Calculated properties

Crystal; Symmetry; Method; Remark; Formation energy [eV atom⁻¹]; experiment
BaB2PbO6; R-3; PBEsol; -; -2.19; -
Na3LuI6; R3; HSE06; -; -1.53; -
Ni4GaAlSn2; Pmmm; BLYP; doubtful: it includes the strain energy of another functional's geometry; 0.02; -
B6Ge; R-3m; PBEsol; -; 0.07; -
AgSn3; R-3m; OFR2; -; 0.12; -
Ti3Ru2PtFe3Al3; Imm2; r2SCAN; -; -0.64; -
Sc7Ti; P-6m2; r²SCAN-L; doubtful: it includes the strain energy of another functional's geometry; 0.04; -
RuGa2Al6; P-62m; optB86b-vdW; -; -0.21; -
half-Heusler ZrPdGe; F-43m; PBEsol; -; -0.83; -
Ti4NiPd; P4/mmm; HSE06; -; -0.39; -
Ga4PAsSb2; Pmm2; LDA; -; -0.19; -
AlN; R3m; PBEsol+D3(BJ); doubtful: it includes the strain energy of another functional's geometry; -1.54; AlN (P63mc): formation enthalpy = -76.47 kcal/mol, or -1.658 eV/atom (single crystal, 298.15 K, direct nitridation calorimetry)
Ti4ZnInN2; P-6m2; BLYP; doubtful: it includes the strain energy of another functional's geometry; -1.00; -
CaIr2Al3; P4/mmm; SevenNet-0 (machine-learned potential); doubtful: it relaxed to a cell whose proportions differ from the given one's by over 8%; -0.69; -
Sr5AsP7; Cm; r2SCAN; -; -1.06; -
NaCuHgSnSSe3; P1; MS2; doubtful: it includes the strain energy of another functional's geometry; -0.44; -